Task: estimate the r2SCAN meta-GGA result for B12 Rh28 S1 (#156) (without spin polarization).
Answer: ΔE_f -0.2 eV per atom

Q: What does r2SCAN meta-GGA give for C16 Ga1 Ta8 Zr7 (#2)?
A: The ΔE_f is -0.7 eV per atom.

Q: What does r2SCAN meta-GGA give for B1 Ba1 F2 Ga1 O3 (#176)?
A: The ΔE_f is -3.1 eV per atom.

Q: What does r2SCAN meta-GGA give for O24 Rh1 Sn11 (#47)?
A: The ΔE_f is -1.8 eV per atom.

Q: What does r2SCAN meta-GGA give for ordered Sr0.2Ca0.8O (#12)?
A: The ΔE_f is -3.1 eV per atom.

Task: estimate the DFT (PBEsol) result for NaTl-type LiIn.
Answer: ΔE_f -0.3 eV per atom

Task: estimate the HSE06+D3 result for RbMgAsO4·6H2O (Pmn21).
Answer: ΔE_f -1.4 eV per atom

Q: What does r2SCAN meta-GGA give for Nb3Ni3Ga2 (Cmcm)?
A: The ΔE_f is -0.3 eV per atom.

Q: What does r2SCAN meta-GGA give for As1 La1 P4 (#11)?
A: The ΔE_f is -0.7 eV per atom.

Q: What does r2SCAN+U give for Ba16 Co15 Mn1 O48 (#2)?
A: The ΔE_f is -2.0 eV per atom.

Q: What does r2SCAN meta-GGA give for Ga2 Se1 Si1 (#122)?
A: The ΔE_f is -0.3 eV per atom.

Task: estimate the r2SCAN meta-GGA result for DyCu7Al5 (Imm2).
Answer: ΔE_f -0.3 eV per atom